With optB88-vdW on rev-vdW-DF2 geometries, we obtain for an ordered monolayer of the silanetriol C10H7F17O3Si (O-H* + R-Si(OH)3 → O-Si(OH)2R* + H2O, R = 1H,1H,2H,2H-perfluorodecyl) on Si(111), with one OH on each top Si atom (remark: not checked against measurements; the silanes aren't cross-linked; a small difference, which magnifies errors) a ΔE per added molecule (2.23 → 2.61 molecules/nm², ΔE < 0 favorable) of -2.3 eV and a ΔE per added molecule (2.61 → 3.13 molecules/nm², ΔE < 0 favorable) of -2.3 eV.